DFT results

Calculations on one impact of a neutral 25 eV Ar atom on α-quartz SiO2(0001), 9.7 geminal silanols/nm², after OH → F exchange of 6.3 per nm² (incident along the normal, aimed at a point 0.1 Å from the highest Si atom, on a line that passes 1.10 Å from F 0.1 Å above the top and 1.50 Å from O 0.4 Å below the top, slab at 0 K) with r²SCAN molecular dynamics (remark: the total energy wasn't well conserved; one trajectory, not a mean) yield a final KE of the retained atoms (t = 542 fs) of 3.78 eV, a ΔPE at the last time step (542 fs) of 4.43 eV and a total energy absorbed by the damping that represents the bulk at the final time of 542 fs of 16.96 eV. Calculations on one impact of a neutral 50 eV Ar atom on (100) face of TiN with no adsorbed species (perpendicular incidence, impact site 0.1 Å from the centre of the largest hollow among the top atoms, path missing one top N by 1.40 Å and another top N by 1.58 Å, slab temperature 0 K) with r²SCAN molecular dynamics (remark: one trajectory, not a mean) yield a final KE of the retained atoms (t = 475 fs) of 9.01 eV, a ΔPE at the last time step (475 fs) of 10.05 eV and a total energy absorbed by the damping that represents the bulk at the final time of 475 fs of 22.12 eV. With r²SCAN molecular dynamics, we obtain for one impact of a neutral 35 eV Ar atom on rearranged amorphous Si3N4 with F and NH (impinging along the normal, 0.1 Å off the middle of the widest gap between top atoms, lateral distances 0.24 Å to H sitting 1.7 Å below the top and 0.37 Å to N sitting 2.5 Å below the top, 0 K slab) (remark: the slab is thin for this impact; one trajectory, not a mean; a learned potential made the glass) a final KE of the retained atoms (t = 287 fs) of 5.37 eV, a ΔPE at the last time step (287 fs) of 12.61 eV and a total energy absorbed by the damping that represents the bulk at the final time of 287 fs of 13.94 eV. Calculations on one impact of a neutral 25 eV H atom on restructured form of amorphous Al2O3 with F (θ = 0°, impact point 0.1 Å from the uppermost Al atom, impact parameter 0.84 Å to an F at +1.3 Å and 0.10 Å to an Al at 0 Å relative to the top, Ts = 0 K) with r²SCAN molecular dynamics (remark: one trajectory, not a mean; a learned potential made the glass) yield a final KE of the retained atoms (t = 95 fs) of 1.73 eV, a ΔPE at the last time step (95 fs) of 1.15 eV and a total energy absorbed by the damping that represents the bulk at the final time of 95 fs of 0.05 eV.